| Formula | Method | Remark | Result |
|---|---|---|---|
| RbTbS2 (10-14)/CaMg2As2 (10-11) interface | r2SCAN+rVV10 | - | work of separation 0.746 J/m²; shortest distance across 2.45 Å; interface dipole -0.510 eV |
| Cs2TeBr6 (100)/Cu2ZnSnS4 (100) interface, fit 2 | r2SCAN+rVV10 | - | work of separation 0.124 J/m² |
| Fm-3m Al(110) on F-43m CuBr(110) | r2SCAN+rVV10 | this method failed a lab check: work of separation | work of separation 1.00 J/m² |
| P42/nmc HfO2(001) on Pm-3m SrZrO3(100), fit 2 | r2SCAN+rVV10 | - | work of separation 1.69 J/m²; shortest distance across 2.05 Å; interface dipole 1.71 eV |
| MnTe (10-10)/Cu2MgSiSe4 (010) interface | r2SCAN+rVV10 | - | work of separation 0.456 J/m²; shortest distance across 2.66 Å; interface dipole -0.485 eV |
| Ru5Si3 (010)/TiN (100) interface | r2SCAN+rVV10 | - | work of separation 2.41 J/m²; shortest distance across 1.91 Å; contact potential 1.77 eV |
| MgAu (110)/WSe2 (0001) interface | r2SCAN+rVV10 | this method failed a lab check: work of separation | work of separation 0.536 J/m² |
| Pnnm InS(010) on R-3m KYS2(10-14) | r2SCAN+rVV10 | - | work of separation 0.864 J/m²; shortest distance across 2.61 Å; interface dipole 2.26 eV |
| NdTe (100)/Ru (0001) interface | r2SCAN+rVV10 | - | work of separation 2.46 J/m²; shortest distance across 2.71 Å; contact potential -2.18 eV |
| TiN (100)/RuIn3 (001) interface | r2SCAN+rVV10 | this method failed a lab check: work of separation | work of separation 1.11 J/m² |
| Cu2MgSiSe4 (010)/LaBr3 (10-10) interface | r2SCAN+rVV10 | - | work of separation 0.212 J/m²; shortest distance across 3.17 Å; interface dipole 0.0838 eV |
| R-3m RbHoS2(10-14) on I-42d CuInSe2(110) | r2SCAN+rVV10 | - | work of separation 0.569 J/m²; shortest distance across 2.29 Å; interface dipole -1.51 eV |
| RuB2 (110)/Mg2NF (001) interface, fit 3 | r2SCAN+rVV10 | this method failed a lab check: work of separation | work of separation 1.63 J/m² |
| t-HfO2 (100)/ZnTe (110) interface | r2SCAN+rVV10 | - | work of separation 0.712 J/m²; shortest distance across 1.85 Å; interface dipole -1.66 eV |
| SrNb2O6 (010)/GeSe (001) interface | r2SCAN+rVV10 | - | work of separation 0.453 J/m²; shortest distance across 1.97 Å; interface dipole -0.108 eV |
| Fe (110)/CuAlTe2 (110) interface | r2SCAN+rVV10 | this method failed a lab check: work of separation | work of separation 2.00 J/m² |
| Fm-3m Xe(100) on I4/mmm Ca4Bi2O(001) | r2SCAN+rVV10 | - | work of separation 0.148 J/m²; shortest distance across 3.48 Å; interface dipole -0.343 eV |
| Hf3Al3C5 (0001)/ε-GaSe (0001) interface, fit 2 | r2SCAN+rVV10 | this method failed a lab check: work of separation | work of separation 1.02 J/m² |
| Bi (0001)–thortveitite-type Sc2Si2O7 (110) interface | r2SCAN+rVV10 | this method failed a lab check: a work of adhesion's change between two substrates | work of separation 0.270 J/m²; work of adhesion (at most twice the metal's surface energy) 0.267 J/m²; contact angle 98.1 degrees |
| W (110)–δ-MoN-type MoN (10−11) interface | r2SCAN+rVV10 | - | work of separation 5.09 J/m²; work of adhesion (at most twice the metal's surface energy) 5.09 J/m²; contact angle 72.5 degrees; spacing 1.99 Å |
| CaZrO3 (010)/InN (10-10) interface | r2SCAN+rVV10 | - | work of separation 1.27 J/m²; shortest distance across 2.12 Å; interface dipole -0.183 eV |
| Co2MnSi (110)/SnO (001) interface | r2SCAN+rVV10 | this method failed a lab check: work of separation | work of separation 1.71 J/m² |
| P63/mmc Ho(10-11) on Fm-3m KBr(110) | r2SCAN+rVV10 | this method failed a lab check: work of separation | work of separation 0.607 J/m² |
| PtGe (101)/rhombohedral MoS2 (0001) interface | r2SCAN+rVV10 | this method failed a lab check: work of separation | work of separation 0.740 J/m² |